{"formula": "monoclinic Ga2O3", "sg": "#12", "case": "β-Ga₂O₃ prototype, setting b < c < a, β = 104°, tensile axis ∥ [010], other σij = 0", "xc": "PBEsol", "remark": "not checked against measurements; in r2SCAN an instability sets in before the peak", "ε_eng at peak tensile stress [%]": 16.1}
{"formula": "trigonal SiO2", "sg": "#152", "case": "α-quartz type, under purely uniaxial tensile stress along [10-1-1]", "xc": "r2SCAN", "remark": "not checked against measurements; the functionals may not fail in the same way; the indices depend on the axes' setting, which may be turned 180° about c from the usual one; the crystal gives way abruptly", "ε_eng at peak tensile stress [%]": 4.7}